Calculated properties

With PBEsol, quasi-harmonic to first order, we obtain for BaHfN2 (space group P4/nmm, no. 129) a mean linear thermal expansion at 300 K by PBEsol of 7.7 10⁻⁶/K, a mean linear thermal expansion from 300 to 1000 K by PBEsol of 8.5 10⁻⁶/K, a mean Grüneisen parameter at 300 K by PBEsol of 1.30 and a thermal pressure coefficient at 300 K by PBEsol of 2.52 MPa/K.
With PBEsol, quasi-harmonic to first order, we obtain for HfW3N (space group P4/nmm, no. 129) a mean linear thermal expansion at 300 K by PBEsol of 5.1 10⁻⁶/K, a mean linear thermal expansion from 300 to 1000 K by PBEsol of 5.6 10⁻⁶/K, a mean Grüneisen parameter at 300 K by PBEsol of 1.75 and a thermal pressure coefficient at 300 K by PBEsol of 4.58 MPa/K.